Hole transport in clinopyroxene NaScGe2O6 was studied in HSE06 with spin–orbit coupling, where its Seebeck coefficient at 900 K and a carrier concentration of 1e+18 cm⁻³ equals 840 μV K⁻¹, its Seebeck coefficient at 900 K and a carrier concentration of 1e+19 cm⁻³ equals 641 μV K⁻¹, its Seebeck coefficient at 900 K and a carrier concentration of 1e+20 cm⁻³ equals 443 μV K⁻¹ and its Seebeck coefficient at 900 K and a carrier concentration of 1e+21 cm⁻³ equals 250 μV K⁻¹.
Electron carriers in Ag2CuVTe4 (space group P-42m) was studied in r2SCAN with spin–orbit coupling (remark: The undoped crystal's own electrons and holes change the coefficient by 10 μV/K or more up to 10¹⁹ per cm³ at 600 K and up to 10²⁰ at 900 K, and the second set's often at heavier doping and lower temperature too. Those values, of which some even have their sign reversed, hang on the gap, and on giving electrons and holes the same relaxation time. r2SCAN usually makes a gap too narrow), where its Seebeck coefficient at 900 K and a carrier concentration of 1e+18 cm⁻³ equals 275 μV K⁻¹, its Seebeck coefficient at 900 K and a carrier concentration of 1e+19 cm⁻³ equals 190 μV K⁻¹, its Seebeck coefficient at 900 K and a carrier concentration of 1e+20 cm⁻³ equals -355 μV K⁻¹ and its Seebeck coefficient at 900 K and a carrier concentration of 1e+21 cm⁻³ equals -256 μV K⁻¹.
Electron carriers in Rb3VO(CO3)(O2)2 (space group Cm) was studied in HSE06 with spin–orbit coupling (remark: The electrons are so heavy that they may hop rather than move in bands, which the calculation assumes), where its Seebeck coefficient at 900 K and a carrier concentration of 1e+18 cm⁻³ equals -776 μV K⁻¹, its Seebeck coefficient at 900 K and a carrier concentration of 1e+19 cm⁻³ equals -578 μV K⁻¹, its Seebeck coefficient at 900 K and a carrier concentration of 1e+20 cm⁻³ equals -379 μV K⁻¹ and its Seebeck coefficient at 900 K and a carrier concentration of 1e+21 cm⁻³ equals -175 μV K⁻¹.
Within r2SCAN with spin–orbit coupling, hole transport in Sr2Si5N8 (space group Pmn21) is found to have a Seebeck coefficient at 900 K and a carrier concentration of 1e+18 cm⁻³ of 764 μV K⁻¹, a Seebeck coefficient at 900 K and a carrier concentration of 1e+19 cm⁻³ of 566 μV K⁻¹, a Seebeck coefficient at 900 K and a carrier concentration of 1e+20 cm⁻³ of 368 μV K⁻¹ and a Seebeck coefficient at 900 K and a carrier concentration of 1e+21 cm⁻³ of 178 μV K⁻¹.
Electron carriers in stibnite-type Bi2S3 was studied in r2SCAN with spin–orbit coupling (remark: The undoped crystal's own electrons and holes change the coefficient by 10 μV/K or more up to 10¹⁸ per cm³ at 900 K, and the second set's often at heavier doping and lower temperature too. Those values hang on the gap, and on giving electrons and holes the same relaxation time. r2SCAN usually makes a gap too narrow. HSE06 gives these bands a gap of 1.46 eV), where its Seebeck coefficient at 900 K and a carrier concentration of 1e+18 cm⁻³ equals -586 μV K⁻¹, its Seebeck coefficient at 900 K and a carrier concentration of 1e+19 cm⁻³ equals -414 μV K⁻¹, its Seebeck coefficient at 900 K and a carrier concentration of 1e+20 cm⁻³ equals -221 μV K⁻¹ and its Seebeck coefficient at 900 K and a carrier concentration of 1e+21 cm⁻³ equals -75 μV K⁻¹.
Within HSE06 with spin–orbit coupling, holes in GeSi7 (space group P-43m) is found to have a Seebeck coefficient at 900 K and a carrier concentration of 1e+18 cm⁻³ of 610 μV K⁻¹, a Seebeck coefficient at 900 K and a carrier concentration of 1e+19 cm⁻³ of 452 μV K⁻¹, a Seebeck coefficient at 900 K and a carrier concentration of 1e+20 cm⁻³ of 259 μV K⁻¹ and a Seebeck coefficient at 900 K and a carrier concentration of 1e+21 cm⁻³ of 97 μV K⁻¹.
Within r2SCAN with spin–orbit coupling, electrons in B6As (space group R-3m) is found to have a Seebeck coefficient at 900 K and a carrier concentration of 1e+18 cm⁻³ of -637 μV K⁻¹, a Seebeck coefficient at 900 K and a carrier concentration of 1e+19 cm⁻³ of -439 μV K⁻¹, a Seebeck coefficient at 900 K and a carrier concentration of 1e+20 cm⁻³ of -248 μV K⁻¹ and a Seebeck coefficient at 900 K and a carrier concentration of 1e+21 cm⁻³ of -95 μV K⁻¹.
Within HSE06 with spin–orbit coupling, hole transport in Cs2PtH6 (space group Fm-3m) is found to have a Seebeck coefficient at 900 K and a carrier concentration of 1e+18 cm⁻³ of 822 μV K⁻¹, a Seebeck coefficient at 900 K and a carrier concentration of 1e+19 cm⁻³ of 624 μV K⁻¹, a Seebeck coefficient at 900 K and a carrier concentration of 1e+20 cm⁻³ of 425 μV K⁻¹ and a Seebeck coefficient at 900 K and a carrier concentration of 1e+21 cm⁻³ of 228 μV K⁻¹.